Cu4ZnIn [F-43m]
functional: DFT-r2SCAN
elastic stiffness C11: 159 GPa
elastic stiffness C12: 109 GPa
elastic stiffness C44: 37.1 GPa

OsBr3Cl2 [P-1]
functional: r2SCAN+rVV10
CBM effective mass: 7.20 m_e

TiNi12Si3 [P4/mmm]
functional: DFT-r2SCAN
Ti 3d partial density of states at the Fermi level per eV per Ti atom: 0.13
Ni 3d partial density of states at the Fermi level per eV per Ni atom: 0.54
Si 3p partial density of states at the Fermi level per eV per Si atom: 0.11

NiRh6Ga [C2/m]
functional: DFT-r2SCAN
elastic stiffness C46: 2.6 GPa